DFT results

Calculations on Sn4(PO4)3 (space group R3c, No. 161) with r²SCAN yield a volume of 17.2 Å³/atom.